Computed values

| compound | case | method | remark | saddle-point energy relative to the initial site, ZPE not included [eV] |
|---|---|---|---|---|
| inward diffusion of O at the N-terminated ε-TaN(10-11) surface | oxygen at 1.2 atoms per nm², moving from its lowest energy minimum at depths up to 2.15 Å to its lowest at depths of 2.15 to 4.3 Å | rev-vdW-DF2 | not checked against measurements; metastable, as a structure with a displaced host atom lies lower; a lower minimum on the outer side makes the barrier from there higher; the saddle leads to a state with a displaced host atom; not the effective barrier, as the route passes a lower minimum that would trap the atom | 1.50 |
| inward migration of atomic oxygen at the (111) surface of rhodium | 5.3 at./nm² of adsorbed O (3 per simulation cell), weakest-bound atom migrating from the shallower (≤ 2.15 Å) to the deeper (2.15–4.3 Å) subsurface region, most stable site in each, others as surface spectators | r²SCAN+rVV10 on rescaled rev-vdW-DF2 geometries | not checked against measurements; the slab may have a lower magnetic state; not the effective barrier, as the route passes a lower minimum that would trap the atom | 2.54 |
| near-surface diffusion of C away from the bulk in Ni/Si-terminated NiSi(111) | b < a < c, 1.3 × 10¹⁴ cm⁻² C, initial state the most stable site at 2.15–4.3 Å, final state the most stable site up to 2.15 Å deep | RPBE on rescaled rev-vdW-DF2 geometries | not checked against measurements; not the effective barrier, as the route passes a lower minimum that would trap the atom | 0.77 |
| inward hopping of H atoms at the CoSi(100) surface with Co/Si termination | hydrogen at 1.3 atoms per nm², moving from its lowest energy minimum at depths up to 2.15 Å to its lowest at depths of 2.15 to 4.3 Å | rev-vdW-DF2 | not checked against measurements; not the effective barrier, as the route passes a lower minimum that would trap the atom | 0.46 |
| inward diffusion of F at the Si-terminated TaSi2(10-12) surface | the most weakly bound atom of an adsorbed layer of 4.9 F atoms/nm² (5 per cell), with the others left on the surface, from its most stable site up to 2.15 Å deep to that 2.15 to 4.3 Å deep | BEEF-vdW on rescaled rev-vdW-DF2 geometries | not checked against measurements; a host atom moved far off its site; a lower route may have been missed; the saddle leads to a state with a displaced host atom; not the effective barrier, as the route passes a lower minimum that would trap the atom | 1.02 |
| H in-diffusion at Sc-terminated ScSi(010) | axes c < a < b, the most weakly bound atom of an adsorbed layer of 10.3 H atoms/nm² (6 per cell), with the others left on the surface, from its most stable site up to 2.15 Å deep to that 2.15 to 4.3 Å deep | r²SCAN+rVV10 on rescaled rev-vdW-DF2 geometries | not checked against measurements; not the effective barrier, as the route passes a lower minimum that would trap the atom | 0.16 |
| diffusion of subsurface O toward the Si-terminated NbSi2(10-12) surface | subsurface (up to 2.15 Å deep) → surface, most stable site of each, for the weakest-bound O at 9.8 atoms/nm² (10/cell), others still adsorbed | rev-vdW-DF2 | not checked against measurements; the layer reconstructs the surface, and other reconstructions may be lower; metastable, as a structure with another adatom moved lies lower; the saddle leads to a state with another adatom moved; not the effective barrier, as the route passes a lower minimum that would trap the atom | 2.02 |